DFT results

EtNH2 adsorbed on bare Cu(111) (undissociated, 1.14 molecules/nm²) was studied in r²SCAN+rVV10, where its deformation energy of the surface equals 0.09 eV, its deformation energy of the adsorbate equals 0.03 eV, its interaction energy of the deformed adsorbate and surface equals -1.16 eV and its nonlocal dispersion term of the adsorption energy equals -0.31 eV.
Within r²SCAN+rVV10, the ligand transfer F* + BCl3 → Cl* + BFCl2, which hands Cl to a top Al atom (originally bonded to 3 O and 3 F) on fluorine-passivated α-Al₂O₃(0001) with 15.3 fluorine atoms per nm² (surface unit cell of 1.37 nm²) (remark: not checked against measurements) is found to have an adsorption energy before reaction (negative if bound) of -0.30 eV and a reaction energy (from the separated reactants to the separated products, in the surface's lowest form found) of 0.54 eV.
Within ωB97M-V//PBE0-D3(BJ), the gas-phase reaction NiI → Ni + I (remark: spin-orbit coupling is treated only roughly; a ground state's spin is unsure) is found to have a bond dissociation enthalpy at 298 K of 265.1 kJ/mol, a Gibbs energy of reaction at 298 K and 1 bar of 236 kJ/mol, a Gibbs energy of reaction at 500 K and 1 bar of 216 kJ/mol and a Gibbs energy of reaction at 700 K and 1 bar of 196 kJ/mol.
Within DFT (r2SCAN), interstitial Au in a-Si:H with 10 at.% H (charge state q = 0, lowest-energy site per supercell, averaged over supercells) (remark: a learned potential made the glass; charge or spin leaves the guest in some cells) is found to have a net spin moment of 1 μB.
the fourth transition state in the aqueous cleavage of the Ge-O bond of GeF3-OSiH3 (a cluster model of SiGe's oxide) by F⁻ (3 further explicit waters, etchant at 1 mol/L, associative path; at this point: Ge-O breaks) was studied in ωB97M-V/SMD//B3LYP-D4, where its Ge-O Wiberg bond order (bond to the leaving group) equals 0.05, its intrinsic atomic orbital charge on the central Ge equals 1.89 e and its intrinsic atomic orbital charge on the leaving O equals -0.92 e.
Within HSE06 band edges on the r²SCAN+rVV10 line-up, a capacitor at V = 0 (film: wurtzite AlN (0001), both electrodes: IrO₂ (100) with O termination) (monodomain film of 8 cation layers, rutile IrO₂ electrodes strained to the film lattice) (remark: this method missed its lab check; an electrode reconstructed; an interface reacted) is found to have an electron barrier (interface that the polarization points away from) of 3.68 eV, an electron barrier (interface that the polarization points toward) of 3.39 eV, a hole barrier (interface that the polarization points away from) of 1.98 eV and a hole barrier (interface that the polarization points toward) of 2.28 eV.
The reaction O(surface) + H2S(g) → S(surface) + H2O(g) on rearranged form of bare monoclinic HfO2(001), after replacing 8.5 O per nm² by S (surface unit cell of 1.05 nm²) was studied in HSE06//r²SCAN+rVV10 (remark: not checked against measurements; a rebuilt layer, which a real surface needn't reach), where its mean reaction energy (from zero up to this coverage) equals 0.24 eV and its mean reaction energy (from 5.7 per nm² up to this coverage) equals 0.80 eV.
Within ωB97X-D3(BJ), gaseous TeO⁻ (doublet, anion of: tellurium monoxide) is found to have a Te-O distance of 1.879 Å.
Within transition-state theory on r²SCAN+rVV10, the reaction O-H* + Ru(acac)2(CO)2 → O-Ru(acac)(CO)2* + Hacac (Ru(acac)2(CO)2 = bis(acetylacetonato)dicarbonylruthenium) on Cu₂O(100) with 5.6 bridging OH per 100 Å² (model for the native oxide on copper) (at a gas pressure of 10 Pa, in a 1.43 nm² simulation cell) (remark: this method missed its lab check on sticking probabilities; a higher saddle may lie on the way; an unconfirmed saddle; from a constrained structure, not a true saddle) is found to have a Arrhenius activation energy of the reaction from the adsorbed state (250 °C) of 1.18 eV, a log10 of the prefactor of the reaction from the adsorbed state in s⁻¹ (250 °C) of 11.5, a log10 of the rate constant of the reaction from the adsorbed state in s⁻¹ (250 °C) of 0.2, a log10 of the reverse rate constant in s⁻¹ (250 °C) of 3.4 and a log10 of the reaction probability per collision (250 °C) of -9.1.
the elementary step CH₃CHCH₂* + * → CH₂CHCH₂* + H* on Mo(110) was studied in optB88-vdW//rev-vdW-DF2 (remark: the same calculation in rev-vdW-DF2 missed its lab check), where its activation barrier from the adsorbed reactant equals 0.38 eV and its energy of the transition state relative to the gas-phase reactant equals -1.25 eV.
nickel-doped Hf₀.₅Zr₀.₅O₂, monoclinic P21/c polymorph, 9.38% cation-site substitution, 4.69% of O sites vacant as compensation (fully relaxed Zr₁₅Hf₁₄Ni₃O₆₁ supercell, one special quasi-random structure) was studied in r²SCAN+rVV10 (remark: not checked against measurements), where its energy relative to the polar Pca21 phase equals -26.7 meV per formula unit.
tetragonal WSi₂ (space group I4/mmm, no. 139) was studied in DFT (r2SCAN), where its lattice constant a equals 3.2116 Å and its lattice constant c equals 7.8037 Å. Measurements on WSi2 (I4/mmm) find a = 3.21, c = 7.829 Å (tetragonal).
Within HSE06 on r²SCAN geometries, an O atom (neighbours In at 2.09 Å (which has 6 O), In at 2.14 Å (4 O), In at 2.19 Å (6 O), In at 2.38 Å (6 O); 3.1 Å from the defect) at an O vacancy (charge +1; the missing O was bonded to 4 In; nearest metals In at 1.7 Å, In at 2.2 Å, In at 2.3 Å, In at 2.4 Å and Zn at 3.7 Å) in amorphous 5:1:6 indium-gallium-zinc oxide (remark: a learned potential made the glass; it may ionize in a larger cell; this form is never the stable one in HSE06) is found to have a net s spin on the atom (in its PAW sphere) of 0.006 electrons and a net p spin on the atom (in its PAW sphere) of 0.034 electrons.
Within HSE06 on r²SCAN geometries, an O atom (bonded to 1 In and 2 Ga; 3.61 Å from the defect) at interstitial H (charge -1; as H on metal; nearest metals Ga at 1.7 Å, Zn at 1.7 Å, In at 3.0 Å, Ga at 3.0 Å and In at 3.2 Å) in amorphous 2:2:1 indium-gallium-zinc oxide (remark: such values missed their lab check; a learned potential made the glass; usually not the lowest form at this charge; includes a lasting rearrangement of the glass; the sign means little, as η is near 1) is found to have a quadrupole coupling C_Q of ¹⁷O of 3.45 MHz.
A Zn atom (bonded to 4 O and 1 H; to 4 O without the defect; 1.74 Å from the defect) at interstitial H (charge -1; as H on metal; nearest metals Zn at 1.7 Å, Zn at 1.7 Å, In at 2.7 Å, In at 3.2 Å and Zn at 3.4 Å) in amorphous 2:1:2 indium-gallium-zinc oxide was studied in DFT (r2SCAN) (remark: such values missed their lab check; a learned potential made the glass; usually not the lowest form at this charge), where its quadrupole coupling C_Q of ⁶⁷Zn equals 17.1 MHz and its field-gradient asymmetry η equals 0.66.
An O atom (bonded to 2 In, 1 Ga and 1 Zn; 3.98 Å from the defect) at an O vacancy (charge 0; the missing O was bonded to 2 In, 1 Ga and 1 Zn; nearest metals In at 1.9 Å, Zn at 2.0 Å, Ga at 2.0 Å, In at 2.1 Å and Zn at 3.3 Å) in amorphous InGaZnO4 was studied in DFT (r2SCAN) (remark: not checked against measurements; a learned potential made the glass; with the core hole its sign may differ), where its initial-state O 1s binding-energy shift (relative to its element's mean in the defect-free film) equals 0.31 eV and its initial-state O 1s binding-energy shift (relative to the same atom without the defect) equals 0.11 eV.
the gas-phase reaction Sc(SiH3)3 → Sc(SiH3)2 + SiH3 was studied in a collision-limit estimate on ωB97M(2)//PBE0-D3(BJ) (remark: not checked against measurements), where its log10 of an upper bound on the high-pressure rate constant in s⁻¹ (200 °C) equals -6.4, its log10 of an upper bound on the high-pressure rate constant in s⁻¹ (300 °C) equals -2.3 and its log10 of an upper bound on the high-pressure rate constant in s⁻¹ (400 °C) equals 0.5.
the gas-phase reaction IrCp(chd) + H2 → IrH(chd) + CpH (chd: 1,3-cyclohexadiene) was studied in transition-state theory on PBE0-D3(BJ) (remark: not checked against measurements; the saddle lies below the separated products; oxidative addition wasn't searched), where its log10 of the rate per molecule in s⁻¹ under 100 Pa of the co-reactant (200 °C) equals -16.3, its log10 of the rate per molecule in s⁻¹ under 100 Pa of the co-reactant (300 °C) equals -11.6 and its log10 of the rate per molecule in s⁻¹ under 100 Pa of the co-reactant (400 °C) equals -8.4.
polar orthorhombic (Pca21) Hf0.5Zr0.5O2 with Mg on 3.12% of the cation sites and compensating vacancies on 1.56% of the O sites ((001) film at -3% biaxial strain, one quasi-random Zr16Hf15MgO63 cell, single domain, axis 1 the long one and 3 along the polarization as counted from fluorite) was studied in DFT (PBEsol) (remark: not checked against measurements), where its elastic constant C11 equals 443 GPa, its elastic constant C22 equals 381 GPa, its elastic constant C33 equals 419 GPa, its elastic constant C23 equals 161 GPa, its elastic constant C13 equals 146 GPa and its elastic constant C12 equals 215 GPa.
a free-standing (011) slab of polar orthorhombic (Pca21) ZrO₂ with 8 cation layers (P ∥ c, 2 H₂O(ads) per face, 38 Å² cell) was studied in r²SCAN+rVV10 (remark: not checked against measurements; it may have no barrier to the lower form; sensitive to the arrangement of H; only metastable), where its vacuum level at the polarization's positive face minus that at its negative face equals -2.05 eV.
The reaction SnCl2(g) + H* → SnHCl2* (insertion in a surface bond) at a surface Si atom on H-Si(110) surface (1.25 nm² surface cell) was studied in r²SCAN+rVV10, where its change in the cell's outward dipole (at the transition state, from the surface before the step) equals -0.55 e Å, its Hirshfeld charge of the reacting Si atom (at the transition state) equals 0.07 e, its Hirshfeld charge of the reacting H atom (at the transition state) equals -0.11 e, its Hirshfeld charge of the reacting Sn atom (at the transition state) equals 0.32 e and its change in the cell's outward dipole (with the products adsorbed, from the surface before the step) equals -0.52 e Å.
One Xe atom in hydrogenated amorphous silicon carbonitride (a-SiCN:H, 39 at.% H, Si₃₆N₂₂C₂₈H₅₄ cell) (at one supercell's bottleneck, with a closest Xe–H contact of 2.32 Å and its centre 2.03 Å from the nearest atom of the empty host) was studied in r²SCAN on r²SCAN+rVV10 geometries (remark: not checked against measurements; the glass is a bond-switching model), where its barrier to permeation (highest point of the easiest path through the glass, relative to the free gas) equals 1.91 eV and its barrier to diffusion (highest point of the easiest path through the glass, relative to the lowest site) equals 1.30 eV.
the reaction cyclo[CH(SiH3)CHCHCHCH]* → (Cp)* + SiH3* on Si-terminated TaSi2(10-12) was studied in harmonic transition-state theory on rev-vdW-DF2 (remark: this method missed its lab check on barriers; an adsorbed state has a lower form, perhaps behind a barrier), where its log10 of the forward rate constant in s⁻¹ (200 °C) equals 10.7, its log10 of the forward rate constant in s⁻¹ (300 °C) equals 11.1 and its log10 of the forward rate constant in s⁻¹ (400 °C) equals 11.4.
Within PBEsol (partly with r²SCAN force constants) + T-matrix and Boltzmann transport, Zn on Al's site in AlSb (space group F-43m) (charge -1, no free-carrier scattering, 1e20 defects/cm³) (remark: the same calculation in r2SCAN missed its lab check on dopants that give free carriers; the defect's scattering is probably a little low) is found to have a lattice thermal conductivity at 300 K (with only the defect's force-constant change) of 37.5 W/(m K).